Calculations on Ba$_2$CaB$_2$SeS$_5$ (space group Cm) with SevenNet-l3i5+D3(BJ) (machine-learned potential) yield a bulk modulus B of 42 GPa.
With PBEsol, we obtain for Y$_2$NiN$_2$ (space group I4/mmm) a bulk modulus B of 156 GPa.